First-principles data

monoclinic La1 Pd2 Sn1 (space group P2/m) by r2SCAN meta-GGA => V/N 22.4 Å^3/atom